Crystal, Space group, Method, Remark, Magnetic moment [μ_B/atom]
Zn16PdSn7O32, C2/m, r²SCANh, -, 0.00
CdNiFe15Ge7O32, Cm, r²SCAN+U, the magnetic order is undecided, 0.00
RhIrGe, Pnma, r2SCAN meta-GGA, -, 0.00
ThMn7Pt24, Amm2, r2SCAN meta-GGA, the magnetic order is undecided, 0.73